| formula | symmetry | system | theory | result |
|---|---|---|---|---|
| Ba2CdSb2 | Cmc2_1 | - | HSE12s | computed E_g 1.02 eV |
| U3O8 | Cmmm | started as Cmmm | r²SCAN | largest local spin magnetic moment μ_spin 0.833 μ_B |
| Al2As3Ga2P | P3m1 | uniaxial [0001] strain of +2%, laterally clamped | HSE | mean distance to the closest neighbouring atom 2.440 Å; shortest center-to-vertex distance in the P coordination polyhedron 2.413 Å; maximum first-shell bond length around phosphorus 2.420 Å |
| Y2RePt3Si4 | P-4m2 | +1.5% biaxial strain in the (001) plane | HISS | electronic density of states near the Fermi level (within about 0.2 eV) 0.265 states/eV per atom; strain energy 6.628 meV per atom; mean biaxial stress (tension positive) 4.186 GPa |
| AlInN4Sc2 | Cm | - | GGA-PBEsol | lattice parameter a 10.40 Å; b-axis length 3.134 Å; c-axis lattice parameter 5.402 Å; mass density 5.502 g/cm3; mean distance to the closest neighbouring atom 2.155 Å; lattice parameter β (conventional cell) 99.47 deg |
| H6VO3F3 | R3m | at 1.5 GPa | HSE | largest local spin magnetic moment μ_spin 1.535 μ_B |
| CoPt6W | Fmmm | - | GGA-PBEsol | electronic density of states near the Fermi level (within about 0.2 eV) 0.877 states/eV per atom; spin polarization ratio near the Fermi energy -19.52 %; largest local spin magnetic moment μ_spin 1.681 μ_B |
| Nb2TiSiC4 | P3m1 | - | HSE | computed E_g 0.00 eV |